- molybdenum diselenide [P63/mmc, no. 194], cleavage fracture on (0001) planes, 2H phase: r²SCAN+rVV10 (remark: this method missed its lab check; leaves out plastic flow and lattice trapping) Griffith mode-I fracture toughness 0.132 MPa m^0.5
- hafnium disulphide [P-3m1, no. 164], cleavage fracture on (0001) planes, 1T-type polytype: r²SCAN+rVV10 (remark: this method missed its lab check; leaves out plastic flow and lattice trapping) Griffith mode-I fracture toughness 0.105 MPa m^0.5
- potassium tantalum oxide [Pm-3m, no. 221], cleavage fracture on (100) planes, cubic perovskite structure: r2SCAN meta-GGA (remark: this method missed its lab check; may depend on the slab's thickness; leaves out plastic flow and lattice trapping) Griffith mode-I fracture toughness (lowest over the crack front's directions) 0.94 MPa m^0.5, Griffith mode-I fracture toughness (highest over the crack front's directions) 0.95 MPa m^0.5
- scandium [P63/mmc, no. 194], cleavage fracture on (10-11) planes: r2SCAN meta-GGA (remark: this method missed its lab check; a lower, probably false magnetic state was set aside; leaves out plastic flow and lattice trapping) Griffith mode-I fracture toughness (lowest over the crack front's directions) 0.442 MPa m^0.5, Griffith mode-I fracture toughness (highest over the crack front's directions) 0.454 MPa m^0.5